Crystal	Space group	Functional	Electrons per atom (filled shells, Co 3d)	Band centre from the valence band top (filled shells, Co 3d) [eV]	Electrons per atom (filled shells, F 2p)	Band centre from the valence band top (filled shells, F 2p) [eV]
CoF6Sr	R-3, No. 148	r²SCAN+U	6.7	-3.43	5.6	-2.03